Formula, Space group, Case, Functional, Remark, Result, expt.
Mn3Rh2Se8, C2/m, "Co substituting for Rh, 1 in 4", DFT (r2SCAN), not the ground state, substitution energy E_sub 0.50 eV, -
AuCu2In4(100), C2/m, film 3.6 angstroms in thickness, DFT (LDA), -, surface energy σ 1.20 J m-2, -
Sc4PdNi2Cu, R-3m, "substitutional zinc on the palladium site, 1 out of 4", WC, -, average DOS within approximately ±0.4 eV of the Fermi level 0.725 states/eV per atom, -
Sc9NbGe6, P-6, closely spaced impurity pair, DFT (r2SCAN), -, pairwise interaction energy ΔE_int (positive = repulsive) -0.428 eV, -
LuB2C(010), Pbam, film 13.5 angstroms in thickness, DFT (r2SCAN), -, surface energy σ 3.02 J m-2, -
TaFePt2, I4/mmm, "(100) surface, 3.8 Å film", v2-sregTM, -, average DOS within approximately ±0.2 eV of the Fermi level 0.922 states/eV per atom; highest spin moment of any atom 2.657 Bohr magnetons, -
Mg14SiSb, P-6m2, "substitutional lithium on the magnesium site (next to 10 Mg and 2 Sb), Li doping level: 7.14%", DFT (r2SCAN), "doubtful: the average over energy may be far from the value at the Fermi level itself, and can even change the other way", average DOS within approximately ±0.4 eV of the Fermi level 0.341 states/eV per atom, -
Cd4ZnS4Te(100), I-4m2, film 4.1 angstroms in thickness, DFT (LDA), -, calculated band gap E_g 1.38 eV, -
SnSi3C2Ge2(110), Fmm2, film 4.9 angstroms in thickness, hybrid DFT (HSE06), -, E_vac − E_CBM 3.91 eV, -
Co2Ga2Ge(10-10), P-3m1, film 13.7 angstroms in thickness, OFR2, doubtful: it includes the strain energy of another functional's geometry, surface energy σ 1.91 J m-2, -
CaGeO3 perovskite, Pnma, "Se substituting for O (4-fold site), 1 in 24", WC, -, calculated maximum gap around the Fermi energy 1.261 eV; calculated E_LUMO − E_HOMO 1.261 eV, -
AgSbS(100), Pnma, film 6.2 angstroms in thickness, DFT (r2SCAN), -, E_vac − E_CBM 4.34 eV, -
Ag2Pt2AlGa, Pm, -, AM05, -, average DOS within approximately ±0.4 eV of the Fermi level 0.260 states/eV per atom, -
TiBi, P213, -, DFT (PBEsol), -, average DOS within approximately ±0.4 eV of the Fermi level 0.698 states/eV per atom, -
Mn2TiSe4, Cm, "(010) surface, 3.5 Å film", DFT (PBEsol), -, highest spin moment of any atom 4.184 Bohr magnetons, -
Ni10HgAu, C2/m, -, DFT (PBEsol), -, density ρ 11.67 g cm⁻³; mean nearest-neighbor separation 2.465 Å; unit cell dimension a 7.225 Å; cell length b 7.215 Å; cell parameter along the c axis 5.669 Å; cell angle beta (conventional cell) 108.6 °, -
Cu2As2O7, C2/c, "neutral oxygen vacancy (site 3 of 4), pure-element reservoirs, 44-atom supercell", hybrid DFT (HSE06), not the ground state, formation energy E_f 1.89 eV, -
orthorhombic CoSe2, Pnnm, "(010) surface, 11.4 Å film", PBEsol+DMFT, -, largest long-lived d-shell local moment in the paramagnetic state 0.331 Bohr magnetons; maximum equal-time d-shell moment 1.445 Bohr magnetons; quasiparticle mass enhancement 1.507, -
Ca2ScPd4Ge3, P-4m2, "neutral N interstitial, 30-atom cell, from the pure elements", r2SCAN+SOC, doubtful: it includes the strain energy of another functional's geometry, formation energy E_f -0.09 eV, -
scheelite-type YTaO4, -, -, DFT (r2SCAN), -, density ρ 7.472 g cm⁻³; mean nearest-neighbor separation 1.959 Å; unit cell dimension a 5.203 Å; cell parameter along the c axis 10.96 Å; average distance from Y to its 8 nearest neighbors 2.356 Å, YTaO4 (phase not stated): density 7.5 g/cm³ (Nb-activated phosphor)
Ti2CoGa, P4/mmm, "substitutional ruthenium on the cobalt site, 1 out of 8", DFT (PBEsol), doubtful, cell spin magnetic moment 2.104 Bohr magnetons, -
CaCu2In(001), Pmma, film 21.5 angstroms in thickness, DFT (r2SCAN), -, mean nearest-neighbor separation 2.653 Å; slab thickness d between the centres of the outermost atoms 19.25 Å; smallest interatomic separation 2.501 Å, -
MnAg4Au4Cu2, Cm, -, DFT (PBEsol), -, average distance from Au to its 12 nearest neighbors 2.816 Å; average distance from Ag to its 12 nearest neighbors 2.816 Å, -
ZnGeO3, Pnma, -, MS0, -, calculated maximum gap around the Fermi energy 2.449 eV; calculated E_LUMO − E_HOMO 2.449 eV, -